First-principles data

formula; case; method; remark; energy referenced to the wurtzite polymorph [meV per formula unit]
(Be, Si) co-doped layered hexagonal AlN with 25% Be and 25% Si on the cation sites, layers held flat; fully relaxed, single Al₂₄Be₁₂Si₁₂N₄₈ SQS; DFT-PBEsol; not checked against measurements; 323.1
(Ti, C)-codoped zb-AlN (Ti on 2.08% of cation sites, C on 2.08% of anion sites); fully relaxed, single Al₄₇TiCN₄₇ SQS; r²SCAN+rVV10; not checked against measurements; 49.7